Simulation summary

Within DD-r2SCAN, the $\mathrm{V_{N}}$–$\mathrm{Al_{Si}}$ center in beta-silicon nitride (space group P6$_{3}$/m, no. 176) (ground-state structure at each charge state q) (remark: not checked against measurements) is found to have a transition level above valence band (0/-1) of 4.14 eV, a pressure coefficient of the transition level's height above the valence band (0/-1) of 13 meV/GPa and a pressure coefficient of the transition level's depth below the conduction band (0/-1) of 1 meV/GPa.
F migration by the interstitial mechanism in alpha-quartz GeO2 (space group P3121) (path: the lowest for long-range travel along one line, charge -1) was studied in r²SCAN (remark: a rival form or path lies close; not checked against measurements), where its migration volume (positive if pressure raises the barrier) equals -10.5 Å³, its slope of the migration barrier with tensile biaxial strain in the (001) plane equals 55 meV/%, its slope of the migration barrier with tensile strain under uniaxial stress along [100] (minimum over orientations) equals 13 meV/% and its slope of the migration barrier with tensile strain under uniaxial stress along [100] (maximum over orientations) equals 29 meV/%.
The reaction OH(surface) + HF(g) → F(surface) + H2O(g) on hydroxylated (0001) surface of wurtzite ZnO with 5.6 nm⁻² bridging OH, after F-for-OH exchange of 1.8 nm⁻² (1.08 nm² slab cell) was studied in r2SCAN+rVV10 (remark: not checked against measurements; the polar slab has an unscreened field), where its mean reaction energy (from zero up to this coverage) equals -0.49 eV and its mean reaction energy (from 0.9 per nm² up to this coverage) equals -0.52 eV.
The $\mathrm{H_{i}}$–$\mathrm{Hf_{Al}}$ center in sapphire (alumina) (charge 0, C3 symmetry, atom: the defect's H, with 1 Hf, 1 Al and 3 O as neighbours) was studied in r²SCAN, where its single-atom (Einstein) wavenumber (stiffest axis, with all other atoms held) equals 2335 cm-1, its single-atom (Einstein) wavenumber (middle axis, with all other atoms held) equals 1207 cm-1 and its single-atom (Einstein) wavenumber (softest axis, with all other atoms held) equals 1204 cm-1.
P on C's site next to interstitial H in 4H-SiC (space group P63mc) (4H polytype, charge 0, Cs symmetry, local vibrational mode: the highest of 3, mainly a stretch of Si-H) was studied in PBEsol at r2SCAN's lattice, where its harmonic wavenumber equals 1928 cm-1.
HgPd$_{5}$As (space group P4/mmm, no. 123) (after r2SCAN structural relaxation) was studied in HSE06, where its mean Fermi velocity equals 8.55 ×10⁵ m/s.
tungsten disilicide (space group I4/mmm, no. 139) (C11b-type, pure shear on (110) along [1$\bar{1}$1] (other stresses relaxed) with a constant 2 GPa hydrostatic tensile preload, stress and strain zeroed at the preload) was studied in PBEsol (remark: not checked against measurements), where its ideal shear strength (first peak of the true stress) equals 27.8 GPa and its engineering shear strain at the peak stress equals 24.5 %.
An O atom (bonded to 3 In; 2.87 Å from the defect) at an O vacancy holding one H (charge +1; as H on metal; the missing O was bonded to 3 In; nearest metals In at 1.8 Å, In at 2.2 Å, In at 2.3 Å, In at 3.2 Å and In at 3.6 Å) in amorphous In-Ga-Zn oxide (In:Ga:Zn = 10:1:1) was studied in r²SCAN (remark: not checked against measurements; a learned potential made the glass; without the cell's charged background, about 0.2 eV higher per unit of positive charge; with the core hole its sign may differ), where its initial-state O 1s binding-energy shift (relative to its element's mean in the defect-free film) equals 0.37 eV and its initial-state O 1s binding-energy shift (relative to the same atom without the defect) equals 0.12 eV.
Within HSE06, Rh2Si (space group Pnma) (remark: not checked against measurements; this method has a lower state, which isn't used) is found to have a ballistic conductance per area (across the (001) plane) of 0.512 ×10¹⁵ S/m², a ballistic conductance per area (across the (100) plane) of 0.430 ×10¹⁵ S/m², a ballistic conductance per area (across the (010) plane) of 0.430 ×10¹⁵ S/m², a ballistic conductance per area (across the (110) plane) of 0.437 ×10¹⁵ S/m², a ballistic conductance per area (across the (101) plane) of 0.467 ×10¹⁵ S/m² and a ballistic conductance per area (across the (011) plane) of 0.465 ×10¹⁵ S/m².
Within RPBE//rev-vdW-DF2, zirconium disilicide(130) (space group Cmcm, no. 63) (outer planes as cut: Si/Zr/Si/Si at depths of 0.0/0.2/0.3/1.2 Å, axes: 3.7 × 14.8 × 3.7 Å) (remark: not checked against measurements) is found to have a surface energy of 1.4 J/m2.
Within DD-RSH-CAM, the point defect $\mathrm{S_{C}}$ in carbon (space group Fd$\bar{3}$m, no. 227) is found to have a distance from the S atom to its nearest neighbour, C (charge -1) of 1.70 Å and a displacement of the S atom from the lattice site (charge -1) of 0.29 Å.
the gas-phase dissociative electron attachment e⁻ + TeH(NMe2) → TeH + NMe2⁻ was studied in CCSD(T)//ωB97X-D3(BJ) (remark: not checked against measurements), where its thermochemical threshold energy at 0 K equals 1.19 eV.
the CF$_{3}$CO⁺ + OH⁻ channel in the electron-impact ion-pair dissociation of gas-phase CF$_{3}$COOH (parent molecule: trifluoroacetic acid) was studied in PBE0-D3(BJ)//ωB97X-D3(BJ) (remark: not checked against measurements), where its thermochemical threshold energy at 0 K equals 11.77 eV.
the gas-phase ion-pair formation e⁻ + Ge(OMe)2 → Ge(OMe)⁺ + OCH3⁻ + e⁻ was studied in B2GP-PLYP-D3(BJ)//ωB97X-D3(BJ) (remark: not checked against measurements), where its thermochemical threshold energy at 0 K equals 8.91 eV.
An In atom (bonded to 5 O; 3.98 Å from the defect) at an O vacancy holding two H (charge +2; as one H on metal and a hydroxyl; the missing O was bonded to 1 In, 1 Ga and 1 Zn; nearest metals Ga at 1.8 Å, In at 2.1 Å, Zn at 2.6 Å, Ga at 3.1 Å and Zn at 3.8 Å) in low-density a-InGaZnO$_{4}$ model with ρ = 4.75 g·cm⁻³ was studied in HSE06 on r2SCAN geometries (remark: such values missed their lab check, which had only other elements; a learned potential made the glass), where its quadrupole coupling C_Q of ¹¹⁵In equals 448 MHz.
Within ωB97M-V//ωB97X-D3(BJ), gaseous Ti(OEt) (name: ethoxotitanium) (remark: not checked against measurements; a ground state's spin is unsure) is found to have a vertical ionization energy of 6.15 eV, an adiabatic ionization energy of 5.97 eV, a vertical electron affinity of 0.70 eV and an adiabatic electron affinity of 0.78 eV.
The point defect $\mathrm{Hg_{Hf}}$ in m-hafnium oxide (overall spin moment 0 μB when the defect charge is 0, 1 μB when it is -1) was studied in HISS (remark: a lower electronic state was found; the host also self-traps holes; such values missed their lab check), where its vertical photoionization energy (hole release from charge 0) equals 6.55 eV.
Within HSE06-D3(BJ)//r2SCAN+rVV10, the reaction C4H10O3P* + H2O → BuPO3H2 + OH* at a full inhibitor layer of butylphosphonic acid (bound by BuPO3H2 + OH* → PC4H10O3* + H2O; 3.4 per nm²) on amorphous TiO$_{2}$ with 4.1×10¹⁴ OH/cm² (in-plane cell area 1.46 nm²) (remark: r2SCAN+rVV10 missed its lab check on layers' densities and losses; an unconfirmed saddle; one patch of a glass that a learned potential made; the products lie above the transition state; the saddle covers only an earlier part of the step; the saddle covers only part of the step; the top comes before the co-reactant splits) is found to have an activation barrier (from the adsorbed state) of 0.74 eV and a transition-state energy (relative to the separated reactants) of 0.14 eV.
a freestanding Hf$_{0.5}$Zr$_{0.5}$O$_{2}$ membrane with (001) faces and 5 cation layers, derived from the antipolar orthorhombic Pbca polymorph (clean slab, Hf and Zr on alternating planes, indexed to a 10.0 × 5.2 × 5.1 Å bulk cell) was studied in r2SCAN+rVV10 (remark: not checked against measurements), where its mean bond length in cation layer 1 (counted from the surface, mean of both faces) equals 2.059 Å, its mean bond length in cation layer 2 (counted from the surface, mean of both faces) equals 2.139 Å and its mean bond length in cation layer 3 (counted from the surface, mean of both faces) equals 2.142 Å.
Within HSE06 ΔSCF on r2SCAN+rVV10 geometries, a C atom (bonded to 3 H and O; one of 4 alike) of gaseous tetramethoxygermane (Ge(OMe)4) (single molecule in vacuum) is found to have a core-level C 1s binding energy (from the vacuum level, calibrated to one measured line) of 292.20 eV and a core-level C 1s binding-energy shift (relative to C bonded to 4 H in gaseous CH4) of 1.36 eV.
Within r2SCAN ΔSCF on HSE06 geometries, an O atom (bonded to 1 H at 0.96 Å, 1 Ga at 1.95 Å and 1 Zn at 2.06 Å; bonded to the added H; 1.6 Å into the amorphous InGa3Zn2O8 from the interface) at an O vacancy with added 2 H (charge +2; 0.9 Å into the amorphous InGa3Zn2O8 from the interface) in a stack of a-Al$_{2}$O$_{3}$ on a-InGa$_{3}$Zn$_{2}$O$_{8}$ (remark: atoms' shifts narrowly missed their lab check; one small model of the interface; includes a wider rearrangement of the stack) is found to have a core-level O 1s binding-energy shift (relative to the same atom without the defect) of 1.94 eV.
the gas-phase reaction Hf(MeCp)2(CH3)2 + cyclo[NHSiH2NHSiH2] → Hf(cyclo[NSiH2NHSiH2])(MeCp)2(CH3) + CH4 (second reactant: a molecular model of a silazane ring of two Si; surface modeled: silicon nitride) was studied in PW6B95-D3(BJ)//ωB97X-D3(BJ) (remark: not checked against measurements; a structure keeps a stray imaginary mode), where its activation enthalpy at 298 K (from separated reactants, singlet path) equals 37.1 kJ/mol.
Zr6PtSb2 (space group P-62m) (r2SCAN structure) was studied in LAK + Boltzmann transport with a constant mean free path (remark: the same calculation in r2SCAN missed its lab check; so anisotropic that a polycrystal's value can lie far from the mean), where its ordinary weak-field Hall coefficient at 295 K (negative if electron-like) (field along a) equals -0.526 ×10⁻¹⁰ m³/C, its ordinary weak-field Hall coefficient at 295 K (negative if electron-like) (field along c) equals 33.1 ×10⁻¹⁰ m³/C and its ordinary weak-field Hall coefficient at 295 K (negative if electron-like) (averaged over directions) equals 10.7 ×10⁻¹⁰ m³/C.
Ga$_{3}$PdSr (space group Cmcm, no. 63) (structure optimized with r2SCAN, axes chosen so that b > a > c) was studied in PBEsol, where its mean Fermi velocity equals 6.83 ×10⁵ m/s.